Simulation summary

[GFN1-xTB (tight binding)] laitakarite (Bi4Se3) [R-3m], -0.8% biaxial strain in the (0001) plane: energy difference ΔE with respect to the unstrained lattice = 0.776 meV/atom, mean biaxial stress (tension positive) = -0.564 GPa
[DFT-PBEsol] AlGaInP3 [P3m1], +2% (0001) biaxial strain: energy difference ΔE with respect to the unstrained lattice = 8.752 meV/atom, mean biaxial stress (tension positive) = 3.107 GPa